Simulation summary

Crystal	Method	Remark	Result
Al0.63Si0.37O0.72N0.64 glass	r²SCAN with HSE06's shift	a learned potential made the glass	computed optical gap E_opt from Tauc extrapolation 4.82 eV; n at 633 nm 1.844
Se48Ge38As14 glass	r²SCAN with HSE06's shift	a learned potential made the glass; this method failed a lab check: Tauc gap, between like materials	computed optical gap E_opt from Tauc extrapolation 0.992 eV
HfO2-Sc2O3-Ta2O5 glass (molar ratio 52.9:26.5:20.6)	r²SCAN+rVV10	a learned potential made the glass	mass density 7.382 g/cm3; Young modulus 129 GPa; mean cationic coordination number ⟨CN⟩ 6.16; average bond length d_avg 2.075 Å; formation energy -3.54 eV atom⁻¹
Te37Se36Si27 glass	r²SCAN with HSE06's shift	a learned potential made the glass	n at 1550 nm 2.579
HfO2-La2O3-ZrO2 glass (molar ratio 46.3:22:31.7)	r²SCAN with HSE06's shift	a learned potential made the glass	computed optical gap E_opt from Tauc extrapolation 5.43 eV; n at 633 nm 2.075
TiO2-Ta2O5 glass (molar ratio 73.4:26.6)	r²SCAN+rVV10	a learned potential made the glass	mass density 5.849 g/cm3; Young modulus 106 GPa; mean cationic coordination number ⟨CN⟩ 5.73; average bond length d_avg 1.956 Å; formation energy -3.17 eV atom⁻¹
ZrO2-Al2O3 glass (molar ratio 83:17)	DFT (r2SCAN)	a learned potential made the glass	static k value 19.9
Al0.6Hf0.28Si0.12O1.03N0.44 glass	r²SCAN with HSE06's shift	a learned potential made the glass	computed optical gap E_opt from Tauc extrapolation 4.51 eV; n at 633 nm 1.948
Si35Te30Ge28Sb7 glass	r²SCAN with HSE06's shift	a learned potential made the glass; this method failed a lab check: Tauc gap, between like materials	computed optical gap E_opt from Tauc extrapolation 0.731 eV
SiO2-Y2O3 glass (molar ratio 89.5:10.5)	r²SCAN+rVV10	a learned potential made the glass	mass density 2.843 g/cm3; Young modulus 68.5 GPa; mean cationic coordination number ⟨CN⟩ 4.35; average bond length d_avg 1.791 Å; formation energy -3.11 eV atom⁻¹
amorphous La89Al11 oxide	DFT (r2SCAN)	a learned potential made the glass	static k value 25.5
Ta2O5-HfO2 glass (molar ratio 51.5:48.5)	r²SCAN with HSE06's shift	a learned potential made the glass	computed optical gap E_opt from Tauc extrapolation 4.78 eV; n at 633 nm 2.050